First-principles data

## Mn3Pd9Ga3Al (P4/mmm)
r2SCAN results
average volume per atom: 14.6 Å^3/atom

## Ir2Mn (Cmmm, orthorhombic), spin polarization neglected
r2SCAN results
density: 18.64 g/cm3
cohesive energy: 5.76 eV/atom
density of states at the Fermi level: 1.044 per eV per atom